triclinic C12H12CuN2O2S in P-1, No. 2 | r2SCAN+rVV10 shifted to the HSE06 gap | refractive index at long wavelengths 1.81 | electronic permittivity 3.29 | refractive index at 589 nm 1.87 | birefringence at long wavelengths 0.133 | birefringence at 589 nm 0.150 | Abbe number 17
Cs2NaAuF6 in I4/mmm | r²SCAN | shear modulus 17.0 GPa | Young's modulus 43.1 GPa | Poisson ratio 0.27 | density 5.45 g/cm³ | hydrostatic bulk modulus 30.8 GPa | universal anisotropy index 0.19
monoclinic Ba2ScWO6 in C2/m, No. 12 | r2SCAN+U | energy above hull 83 meV/atom | density 6.86 g/cm³
hexagonal KCe2N3 in P63/mmc, No. 194 | r²SCAN | hole mass (in the ab plane) 0.89 m_e